First-principles data

Cr2CoB2 in P4/mbm by BEEF-vdW → DOS within ~0.2 eV of EF 0.992 states/eV per atom, spin polarisation near the Fermi level -37.94 %, largest on-site spin moment 0.538 μB
YInSe3 in P21/m by HSE06 → unit-cell edge length a 7.367 Å, cell length b 4.170 Å, cell parameter along the c axis 10.90 Å, ρ 4.679 g/cm3, average distance from each atom to its closest neighbor 2.651 Å, conventional unit-cell parameter β 110.9 deg
Au5Cu4Ga2(001) surface in C2/m, d_slab = 9.6 Å by r2SCAN-L (remark: doubtful: it includes the strain energy of another functional's geometry) → E_surf 0.69 J/m^2
Mn4CoAl5(110) surface in P4/mmm, d_slab = 7.8 Å by r²SCAN → average distance from each atom to its closest neighbor 2.570 Å, separation of the film's two opposite outermost atomic planes 6.048 Å, closest atom–atom distance 2.402 Å